Computed values

[PET-OMat-S (machine-learned potential)] Fe3GaAl2 in P4/mmm, No. 123, -3.6% biaxial (001) strain at constant perpendicular cell length: wavenumber of the lowest-lying optical phonon at the Brillouin zone centre (negative if imaginary) = 167.2 cm^-1